Simulation summary

single gas-phase pair of neutral Br and Te atoms, lowest state found, impact parameter b = 0, vs. Ecm by scalar-relativistic PBE0 (remark: not checked against measurements) → turning-point distance for a collision energy of 1 eV 1.965 angstrom, turning-point distance for a collision energy of 3 eV 1.883 angstrom, turning-point distance for a collision energy of 10 eV 1.713 angstrom, turning-point distance for a collision energy of 30 eV 1.489 angstrom, turning-point distance for a collision energy of 100 eV 1.194 angstrom, turning-point distance for a collision energy of 300 eV 0.929 angstrom